Computed values

With DFT-r2SCAN, we obtain for Ba7Ca(O2)8 in I4/mmm a density ρ of 5.41 g cm⁻³, an E_compound − E_competing phases of 37 meV atom⁻¹ and a cohesive energy of the solid of 4.63 eV atom⁻¹.